crystal & space group & system & method & largest lasting magnetic moment of any d shell in the paramagnetic regime [μB] & largest instantaneous d-shell magnetic moment [μB] & quasiparticle mass renormalisation \\
\hline
rhombohedral Ti5Si & No. 155 & 2.5 GPa & PBEsol+DMFT & 0.184 & 1.666 & 1.200 \\